Simulation summary

Compound	Symmetry	System	Functional	Remark	Result	experiment
In3Ga	Pm-3m	-	DFT (PBEsol)	doubtful: the k-mesh, or the interpolation on it, may be too coarse	density of states N(E) averaged over approximately EF ± 0.2 eV 0.539 states/eV per atom; average band velocity magnitude at EF 11.17 10⁵ m/s	-
Au2PtBa3Sb3	R32	keeping the Ba3PtAu2As3 lattice	r²SCAN+rVV10	-	density of states N(E) averaged over approximately EF ± 0.2 eV 0.181 states/eV per atom	-
NiRh5	P4/mmm	uniaxial strain ∥ [001]: -1%	r2SCAN meta-GGA	-	density of states N(E) averaged over approximately EF ± 0.2 eV 1.319 states/eV per atom; energy difference ΔE with respect to the unstrained lattice 0.964 meV/atom; axial stress under uniaxial loading (tensile positive) -2.578 GPa	-
alpha-Cr2Ti	-	-	optB86b-vdW	-	density of states N(E) averaged over approximately EF ± 0.2 eV 0.563 states/eV per atom	-
LaRhP	P63/mmc	-	r2SCAN meta-GGA	doubtful: the average over energy may be far from the value at the Fermi level itself, and can even change the other way	density of states N(E) averaged over approximately EF ± 0.2 eV 0.822 states/eV per atom	-
Ir3Nb	Pm-3m	(001) biaxial strain, ε = +2.25%	SCAN	-	density of states N(E) averaged over approximately EF ± 0.2 eV 0.355 states/eV per atom; average band velocity magnitude at EF 6.377 10⁵ m/s; energy difference ΔE with respect to the unstrained lattice 28.66 meV/atom; mean biaxial stress (tension positive) 13.76 GPa	-
SnGe2C	R3m	-	HSE06 hybrid DFT	-	density of states N(E) averaged over approximately EF ± 0.2 eV 0.021 states/eV per atom; modulus of rigidity (Hill average) 66.77 GPa; Young's modulus (Voigt–Reuss–Hill average) 162.3 GPa; elastic stiffness coefficient c11 195.3 GPa; elastic stiffness coefficient c12 48.51 GPa; elastic stiffness coefficient c13 35.95 GPa	-
Er2BiTe	R-3m	-	AM05+U	-	density of states N(E) averaged over approximately EF ± 0.2 eV 2.611 states/eV per atom; average band velocity magnitude at EF 0.810 10⁵ m/s; spin polarisation near the Fermi level -90.14 %; largest atomic spin magnetic moment 2.728 μ_B	-
Sn2CGe	R3m	-	r2SCAN meta-GGA	-	density of states N(E) averaged over approximately EF ± 0.2 eV 0.087 states/eV per atom	-
tetragonal molybdenum digermanide	-	uniaxial [100] strain of -3.6%, laterally clamped	MS-PBEl	-	density of states N(E) averaged over approximately EF ± 0.2 eV 0.214 states/eV per atom; average band velocity magnitude at EF 4.132 10⁵ m/s; energy difference ΔE with respect to the unstrained lattice 20.59 meV/atom; axial stress under uniaxial loading (tensile positive) -12.19 GPa	-
PdPtLa2	Fm-3m	-	HSE06 hybrid DFT	-	density of states N(E) averaged over approximately EF ± 0.2 eV 0.557 states/eV per atom; average band velocity magnitude at EF 6.714 10⁵ m/s	-
B1 zirconium(IV) carbide	-	-	r2SCAN meta-GGA	-	density of states N(E) averaged over approximately EF ± 0.2 eV 0.132 states/eV per atom; Drude plasma energy ħω_p averaged over directions 3.220 eV; directionally averaged resistivity–mean free path product 32.36 10⁻¹⁶ Ω m²	-
Nb3MoC2N2	P3m1	-	r²SCAN+SOC	-	density of states N(E) averaged over approximately EF ± 0.2 eV 0.274 states/eV per atom	-
white tin (elemental tin)	-	-	HSE06 hybrid DFT	-	density of states N(E) averaged over approximately EF ± 0.2 eV 0.409 states/eV per atom; average band velocity magnitude at EF 14.49 10⁵ m/s	-
ScTiAg8	P4/m	-	OFR2	-	density of states N(E) averaged over approximately EF ± 0.2 eV 0.291 states/eV per atom	-
Ni2PdPtSi2	P4mm	uniaxial strain ∥ [001]: +0.8%	HSE06 hybrid DFT	-	density of states N(E) averaged over approximately EF ± 0.2 eV 0.104 states/eV per atom; energy difference ΔE with respect to the unstrained lattice 0.639 meV/atom; axial stress under uniaxial loading (tensile positive) 2.160 GPa	-
D03 AlCu3	-	uniaxial [001] strain of +2%, laterally clamped	mBEEF	-	density of states N(E) averaged over approximately EF ± 0.2 eV 0.257 states/eV per atom; average band velocity magnitude at EF 12.29 10⁵ m/s; energy difference ΔE with respect to the unstrained lattice 0.782 meV/atom; axial stress under uniaxial loading (tensile positive) 2.611 GPa	-
AgPdSrK	Amm2	-	HSE06 hybrid DFT	-	density of states N(E) averaged over approximately EF ± 0.2 eV 0.249 states/eV per atom; average band velocity magnitude at EF 4.547 10⁵ m/s	-
L10 CuAu	P4/mmm	-	GW (G0W0 from PBE)	-	density of states N(E) averaged over approximately EF ± 0.2 eV 0.305 states/eV per atom	-
CuAgSb	F-43m	-	DFT (PBEsol)	-	density of states N(E) averaged over approximately EF ± 0.2 eV 0.326 states/eV per atom; average band velocity magnitude at EF 10.20 10⁵ m/s; Drude plasma energy ħω_p averaged over directions 6.974 eV; directionally averaged resistivity–mean free path product 10.62 10⁻¹⁶ Ω m²	-
ditantalum silicide	I4/mcm	uniaxial strain ∥ [100]: -1.2%	r2SCAN meta-GGA	-	density of states N(E) averaged over approximately EF ± 0.2 eV 0.498 states/eV per atom; energy difference ΔE with respect to the unstrained lattice 1.857 meV/atom; axial stress under uniaxial loading (tensile positive) -3.013 GPa	-
AgZn	P4/nmm	-	DFT-LDA	-	density of states N(E) averaged over approximately EF ± 0.2 eV 0.229 states/eV per atom	-
CuHf	Pmma	-	WC	-	density of states N(E) averaged over approximately EF ± 0.2 eV 1.264 states/eV per atom; average band velocity magnitude at EF 2.324 10⁵ m/s	-
AlZn2YMg	I-4m2	-	DFT (PBEsol)	-	density of states N(E) averaged over approximately EF ± 0.2 eV 0.464 states/eV per atom; modulus of rigidity (Hill average) 39.39 GPa; Young's modulus (Voigt–Reuss–Hill average) 100.2 GPa; elastic stiffness coefficient c11 111.0 GPa; elastic stiffness coefficient c12 50.94 GPa; elastic stiffness coefficient c13 55.03 GPa	-
Sn2MoSe6	C2/m	-	r²SCAN+rVV10+SOC	-	density of states N(E) averaged over approximately EF ± 0.2 eV 0.305 states/eV per atom; largest atomic spin magnetic moment 1.689 μ_B; largest magnitude of the atomic orbital moment μL 0.047 μ_B	-
ScHfV2P2	I4mm	-	OFR2	-	density of states N(E) averaged over approximately EF ± 0.2 eV 0.388 states/eV per atom	-
ZrHf3CN3	Pm-3m	(110) biaxial strain, ε = +1.6%	rMS-RPBEl	-	density of states N(E) averaged over approximately EF ± 0.2 eV 0.279 states/eV per atom	-
Si3Ni2	I4/mmm	-	r²SCAN+rVV10	-	density of states N(E) averaged over approximately EF ± 0.2 eV 0.349 states/eV per atom	-
thorium nitride	Fm-3m	keeping the ScN lattice	DFT-LDA	-	density of states N(E) averaged over approximately EF ± 0.2 eV 0.380 states/eV per atom; average band velocity magnitude at EF 9.576 10⁵ m/s	-
cubic perovskite strontium ferrate(IV)	-	(110) biaxial strain, ε = +3%	LDA+SOC	-	density of states N(E) averaged over approximately EF ± 0.2 eV 0.251 states/eV per atom; largest atomic spin magnetic moment 2.755 μ_B; largest magnitude of the atomic orbital moment μL 0.021 μ_B	unstrained SrFeO3 (cubic perovskite, Pm-3m): ordered moment = 2.7 μB (for Fe, 77 K, stoichiometric, helical order)
NiAuSn	I4/mmm	+1.5% uniaxial strain along [100]	DFT (PBEsol)	-	density of states N(E) averaged over approximately EF ± 0.2 eV 0.667 states/eV per atom; energy difference ΔE with respect to the unstrained lattice 1.226 meV/atom; axial stress under uniaxial loading (tensile positive) 1.521 GPa	-
eta-Ti3N2	R-3m	-	r2SCAN meta-GGA	-	density of states N(E) averaged over approximately EF ± 0.2 eV 0.408 states/eV per atom; Drude plasma energy ħω_p averaged over directions 2.751 eV; intraband plasma energy for polarisation parallel to the basal plane 2.436 eV; c-axis Drude plasma frequency 3.291 eV; directionally averaged resistivity–mean free path product 21.35 10⁻¹⁶ Ω m²; product of resistivity and electron mean free path in the ab plane 25.47 10⁻¹⁶ Ω m²	-